Computed values

compound; symmetry; method; result; lab value
PbFCl-type zirconium oxysulfide; -; r2SCAN+rVV10; "crystal density 5.64 g cm⁻³; energy above the convex hull of competing phases 8 meV atom⁻¹; cohesive energy 6.81 eV per atom"; ZrOS (phase not stated): density 4.87 g/cm³
B2 Na2 O7 Y2; No. 14; DFT (r2SCAN); E_form -3.03 eV per atom; -